Simulation summary

| crystal | space group | functional | result | lab value |
|---|---|---|---|---|
| NaNi4O8 | Cmcm | DFT-r2SCAN | theoretical density 4.16 g/cm3; energy above the convex hull of competing phases 4 meV per atom; crystal binding energy relative to isolated atoms 4.37 eV per atom | - |
| MoAu5P4 | P-1 | r2SCAN+rVV10 | theoretical density 11.97 g/cm3; energy above the convex hull of competing phases 222 meV per atom; crystal binding energy relative to isolated atoms 3.92 eV per atom; D(E_F) 0.37 per eV per atom | - |
| Zr3NbSe8 | R-3m | r2SCAN+rVV10 | theoretical density 5.46 g/cm3; energy above the convex hull of competing phases 51 meV per atom; crystal binding energy relative to isolated atoms 5.24 eV per atom; D(E_F) 0.25 per eV per atom | - |
| BiMoO4 | Cmc21 | r2SCAN+rVV10 | theoretical density 7.88 g/cm3; energy above the convex hull of competing phases 72 meV per atom; crystal binding energy relative to isolated atoms 5.14 eV per atom; D(E_F) 0.26 per eV per atom | - |
| rock-salt ScSb | - | r2SCAN+rVV10 | theoretical density 5.50 g/cm3; crystal binding energy relative to isolated atoms 4.64 eV per atom; D(E_F) 0.146 per eV per atom | cohesive energy 774 kJ/mol (heats of formation) |
| Y6CrGe | P21/m | DFT-r2SCAN | theoretical density 4.72 g/cm3; crystal binding energy relative to isolated atoms 4.23 eV per atom; D(E_F) 0.682 per eV per atom | - |
| ScGaSiO5 | P4mm | DFT-r2SCAN | theoretical density 4.11 g/cm3; energy above the convex hull of competing phases 271 meV per atom; crystal binding energy relative to isolated atoms 5.96 eV per atom | - |
| HoNiPb5 | Cmcm | DFT-r2SCAN | theoretical density 11.40 g/cm3; energy above the convex hull of competing phases 51 meV per atom; D(E_F) 0.56 per eV per atom | - |
| ScInSe3 | P-3m1 | r2SCAN+rVV10 | theoretical density 4.86 g/cm3; energy above the convex hull of competing phases 46 meV per atom; crystal binding energy relative to isolated atoms 4.27 eV per atom | - |
| WCu | Fd-3m | DFT-r2SCAN | theoretical density 14.40 g/cm3; energy above the convex hull of competing phases 556 meV per atom; crystal binding energy relative to isolated atoms 5.37 eV per atom; D(E_F) 0.73 per eV per atom | - |
| Zr2Zn2Sn | I4_1/amd | DFT-r2SCAN | theoretical density 7.42 g/cm3; energy above the convex hull of competing phases 124 meV per atom; crystal binding energy relative to isolated atoms 3.88 eV per atom; D(E_F) 0.33 per eV per atom | - |
| Mo4MnFe3Si4 | Pm | DFT-r2SCAN | theoretical density 7.57 g/cm3; energy above the convex hull of competing phases 28 meV per atom; crystal binding energy relative to isolated atoms 5.19 eV per atom; D(E_F) 0.58 per eV per atom | - |
| Mn3RhN | Amm2 | DFT-r2SCAN | theoretical density 7.65 g/cm3; energy above the convex hull of competing phases 188 meV per atom; crystal binding energy relative to isolated atoms 4.31 eV per atom; D(E_F) 0.48 per eV per atom | - |
| Ta2O5(CO2) | I4/mcm | r2SCAN+rVV10 | theoretical density 5.77 g/cm3; energy above the convex hull of competing phases 163 meV per atom; crystal binding energy relative to isolated atoms 6.88 eV per atom | - |
| Hf2VN4 | C2/m | r2SCAN+rVV10 | theoretical density 8.81 g/cm3; energy above the convex hull of competing phases 58 meV per atom; crystal binding energy relative to isolated atoms 7.01 eV per atom | - |
| Cu2Mg2O3 | Pm | DFT-r2SCAN | theoretical density 5.30 g/cm3; energy above the convex hull of competing phases 31 meV per atom; crystal binding energy relative to isolated atoms 4.71 eV per atom; D(E_F) 0.11 per eV per atom | - |